Computed values

an interfacial N-vacancy–OH complex at the Si3N4/Si(001) heterojunction (0.1 Å into the Si from interface 1) was studied in DFT (r2SCAN) (remark: one site in one model; the passivant doesn't stay bonded at the defect; not checked against measurements), where its free-radical OH binding energy (positive for binding), total charge +1 unchanged equals 5.84 eV, its free-radical OH binding energy (positive for binding), total charge 0 unchanged equals 6.85 eV, its free-radical OH binding energy (positive for binding), total charge -1 unchanged equals 5.19 eV, its ΔE_b (positive if bound) relative to a free OH radical for E_F = E_VBM(Si) equals 6.75 eV, its passivation energy relative to a free OH radical (positive for binding), mid-gap Fermi level in Si equals 6.85 eV and its binding energy relative to an isolated OH radical (positive if bound), E_F at the Si conduction-band minimum equals 6.65 eV.
an N dangling bond (backed by two Si) with added OH near the interface of nitrided SiO2 on Si(001) (2.0 Å into the amorphous SiO2 from interface 2) was studied in DFT (r2SCAN) (remark: one site in one model; the site was built around H, so may be tight; a lower structure may be missing; not checked against measurements), where its ΔE_b (positive if bound) relative to a free OH radical for E_F = E_VBM(Si) equals 2.00 eV, its passivation energy relative to a free OH radical (positive for binding), mid-gap Fermi level in Si equals 1.62 eV and its binding energy relative to an isolated OH radical (positive if bound), E_F at the Si conduction-band minimum equals 1.24 eV.